Calculated properties

Crystal  System  Theory  Remark  Log10 of the backward rate constant in s⁻¹ (300 °C, per site at unit coverages)
dissociation of adsorbed SiICH2CHCH2 into adsorbed SiCH2CHCH2 and I on the Co/Si-terminated CoSi2(110) surface  -  harmonic transition-state theory on r2SCAN+rVV10//rev-vdW-DF2  the same calculation in rev-vdW-DF2 missed its lab check on barriers  4.9
Al(CH3CH(CH2)CH3)3* + RuCl4* → Al(CH3CH(CH2)CH3)3Cl* + RuCl3* on the Al-terminated RuAl(100) surface  -  harmonic transition-state theory on optB88-vdW//rev-vdW-DF2  the same calculation in rev-vdW-DF2 missed its lab check on barriers; a bond is so stretched that an adsorbate may be little more than its pieces; further bonds break past the saddle  5.4
reaction Ti(CH3)2Cp2* + H* → Ti(CH3)Cp2* + CH4* on Si/Ti-terminated Ti5Si3(0001)  -  harmonic transition-state theory on RPBE//rev-vdW-DF2  the program warned about an electronic state; an adsorbate's ring lies on the surface, and has nearly left its metal  -6.7
CO dissociation to C* + O* on Co/Si-terminated CoSi(100) at 3.4 CO nm⁻² precoverage  cell cross-section 1.17 nm^2  harmonic transition-state theory on RPBE//rev-vdW-DF2  the surface itself rearranges  3.7